OH-terminated amorphous SiO₂ (4.1 OH nm⁻²), reaction Ru(acac)2(CO)2 → Ru(acac)2(CO)* + CO (Ru(acac)2(CO)2 = bis(acetylacetonato)dicarbonylruthenium) at a full inhibitor layer of bis(dimethylamino)dimethylsilane (bound by SiMe2(NMe2)2 + H* → SiC4H12N* + C2H7N; 2.1 per nm²), less one molecule per cell,, cell footprint 1.45 nm², gas pressure set to 10 Pa | transition-state theory on optB88-vdW//r²SCAN+rVV10 (remark: not checked against measurements; an unconfirmed saddle; one patch of a glass that a learned potential made; the reference layer relaxed to a lower form; the slab has a lower form; with estimated vibrations) | log10 of the net rate per site in s⁻¹ at 150 °C, ignoring competing reactions: -17.6 | log10 of the net rate per site in s⁻¹ at 250 °C, ignoring competing reactions: -13.1 | log10 of the net rate per site in s⁻¹ at 350 °C, ignoring competing reactions: -11.6